Si(100)-(2×1) with one OH and one H on each dimer (OH all on the same side of the row) and adsorbed NF$_{3}$, coverage 0.85 per nm², reacted: split into N (on Si) and 3 × F (on Si), 3 F-N bonds opened by HSE06-D3//r²SCAN+rVV10 (remark: not checked against measurements; other products may be lower) => reactive adsorption energy relative to the gas-phase molecule (negative = exothermic) -9.97 eV